Q: What does HSE06+D3(BJ) give for NbW3S7Te (P3m1)?
A: The mean density of states in a window of roughly ±0.4 eV centred on E_F is 0.176 states/eV per atom.

Q: What does rev-vdW-DF2 give for A15 Mo3Ge (Pm-3n) (remark: doubtful)?
A: The mean density of states in a window of roughly ±0.2 eV centred on E_F is 0.461 states/eV per atom.

Q: What does PBEsol give for indium gallium aluminum oxide (In2GaAlO6) (Cm)?
A: The ε_s is 14.0.

Task: estimate the PBEsol+DMFT result for MnN2Se2 (P-3m1) ((0001) plane strained biaxially by +3%).
Answer: largest screened d-shell local moment in the paramagnetic phase 3.433 μB and largest equal-time local magnetic moment of any d shell 3.639 μB

Q: What does PET-MAD-S 1.6+D3(BJ) (machine-learned potential) give for C6H4Br2O2S (Pc) ((001) plane strained biaxially by -1%)?
A: The strain-induced change in total energy is 0.172 meV atom⁻¹ and the mean in-plane stress (negative in compression) is -0.207 GPa.

Q: What does GW (G0W0@HSE06) give for GaB4N3P2 (R3m)?
A: The calculated direct band gap is 2.248 eV and the median energy of optical transitions is 9.124 eV.

Task: estimate the PBEsol result for LaNi4Pb intermetallic (Cmmm).
Answer: formation energy from the elements -0.22 eV per atom

Task: estimate the AM05 result for Cr3Ni intermetallic (Pm-3n).
Answer: calculated electronic band gap 0.00 eV

Task: estimate the r2SCAN+rVV10 result for TiSiC2 (Pmm2).
Answer: mean atomic volume 11.2 Å³ per atom

Task: estimate the r2SCAN+SOC result for ZrNbHg6 intermetallic (Amm2) (remark: doubtful: it includes the strain energy of another functional's geometry).
Answer: formation energy from the elements -0.02 eV per atom

Task: estimate the MACE-MPA-0 (machine-learned potential) result for CaY3Al8 intermetallic (R3m) ((0001) plane strained biaxially by -3%).
Answer: strain-induced change in total energy 18.99 meV atom⁻¹ and mean in-plane stress (negative in compression) -5.265 GPa

Q: What does PET-OMAD-S (machine-learned potential) give for zirconium tantalum germanide (Zr5TaGe4) (P4/m)?
A: The bulk modulus B_0 is 127 GPa.

Q: What does HSE06 give for Cu2HgSiS4 (I-42m) (at p = 2 GPa)?
A: The mean atomic volume is 19.0 Å³ per atom.

Task: estimate the r²SCAN result for Cs6TeSO8F2 (F-43m) ((111) plane strained biaxially by -3%).
Answer: m_e* 0.88 m0

Task: estimate the PBEsol result for OsPd8 (I4/mmm).
Answer: bulk modulus B_0 222 GPa

Task: estimate the rev-vdW-DF2 result for AlSI (P2_1/m).
Answer: mean atomic volume 29.8 Å³ per atom

Q: What does MACE-MPA-0 (machine-learned potential) give for Sc5AsTe4 (Immm)?
A: The formation energy from the elements is -1.20 eV per atom.

Q: What does HSE06 give for Zr3Pt2NiGe3 (P3m1) (+1% biaxial strain in the (11-20) plane, other dimensions held)?
A: The calculated direct band gap is 1.753 eV, the reciprocal of the direction-averaged inverse hole effective mass is 0.449 m0, the strain-induced change in total energy is 4.121 meV atom⁻¹ and the mean in-plane stress (negative in compression) is 3.482 GPa.

Task: estimate the vdW-DF-cx result for Sr2Au6In intermetallic (Fm-3m).
Answer: calculated electronic band gap 0.00 eV

Task: estimate the SevenNet-l3i5 (machine-learned potential) result for calcium zirconium platinum phosphide (Ca2ZrPt7P3) (I-4m2).
Answer: single-crystal elastic constant C44 30.63 GPa, VRH Poisson's ratio 0.403, longitudinal sound velocity v_l (polycrystalline) 4.015 km/s, polycrystalline shear wave velocity 1.619 km/s and θ_D from the mean sound velocity 209.8 K

Task: estimate the HSE06 result for Rh5PtNi4 intermetallic (P3m1) (-1.2% uniaxial deformation along [0001]).
Answer: calculated electronic band gap 0.00 eV

Task: estimate the r²SCAN result for SrCoHgGa2 intermetallic (P4/mmm).
Answer: formation energy from the elements -0.26 eV per atom

Task: estimate the r2SCAN+rVV10 result for Nb2S2SeTe (Pm).
Answer: mean distance between the Nb site and its first-shell neighbors 2.549 angstrom

Q: What does RPA@r2SCAN give for Pd7Au intermetallic (Fm-3m)?
A: The formation energy from the elements is -0.06 eV per atom.

Task: estimate the PET-OMat-S (machine-learned potential) result for Sc4AgNi2Cd intermetallic (R-3m) (remark: without LO-TO splitting).
Answer: highest Γ-point phonon frequency 222 cm⁻¹

Q: What does PBEsol give for MgLa2Cu3Al4 (P-4m2)?
A: The single-crystal elastic constant C44 is 49.98 GPa, the VRH Poisson's ratio is 0.306, the longitudinal sound velocity v_l (polycrystalline) is 4.965 km/s, the polycrystalline shear wave velocity is 2.624 km/s and the θ_D from the mean sound velocity is 325.1 K.

Q: What does r²SCAN give for CuFePb intermetallic (P4/nmm) (in the unit cell of CuFeSb)?
A: The net spin moment is 0.89 μB/atom.

Task: estimate the r²SCAN result for AlTi intermetallic (C2/m).
Answer: crystallographic density D_x 3.450 g/cm^3, average nearest-neighbor distance 2.697 angstrom, lattice constant a 12.55 angstrom, unit cell dimension b 4.544 angstrom, c-axis length 7.406 angstrom and ∠(a, c) of the conventional cell 121.5 °
In experiments on AlTi (P4/mmm), the density is 3.8 g/cm³ (stoichiometric binary).

Q: What does HSE06 give for yttrium scandium oxide (Y3ScO6) (R-3) (at p = 16 GPa)?
A: The calculated direct band gap is 6.696 eV.

Q: What does EAM (force field) give for Ta6Mo intermetallic (I4/mmm) ((110) plane strained biaxially by -1.5%)?
A: The strain-induced change in total energy is 8.202 meV atom⁻¹ and the mean in-plane stress (negative in compression) is -5.097 GPa.

Q: What does r²SCAN give for scandium niobate (Cmmm)?
A: The frequency of the lowest Γ-point optical mode (negative values denote imaginary frequencies) is -126.6 cm⁻¹.

Task: estimate the DD-r2SCANH result for C6F4S4 (P21/c).
Answer: calculated direct band gap 3.005 eV